First-principles data

Compound & Space group & Case & Method & Remark & Result \\
\hline
Bi$_2$S$_2$Te & R3m, No. 160 & - & rev-vdW-DF2 & - & calculated band gap 0.6 eV \\
Ru$_4$WTa$_5$ & P4/mmm, No. 123 & - & HSEsol & without LO-TO splitting & top optical phonon 216 cm-1 \\
VSiP & P4/nmm, No. 129 & - & r2SCAN meta-GGA & - & calculated band gap 0.0 eV \\
PdNiTl$_2$Cs$_2$Se$_4$ & Pmm2, No. 25 & - & PET-OMat-S (machine-learned potential) & - & energy of formation -0.6 eV/atom \\
HgB$_2$GeO$_6$ & R-3, No. 148 & under biaxial strain of -0.75% in the (11-20) plane & r2SCAN meta-GGA & - & calculated smallest direct gap 2.916 eV \\
AlSbSe & P2$_1$/m, No. 11 & - & HSE06+D3 & - & volume 30 Å³/atom \\
In$_5$SbTe$_9$ & P31m, No. 157 & - & SCAN+rVV10 & - & energy of formation -0.3 eV/atom \\
Pu$_2$O$_2$S & P-3m1, No. 164 & uniaxially strained by +2.4% along [0001] & optB88-vdW+U & - & net moment 2.0 μB/atom \\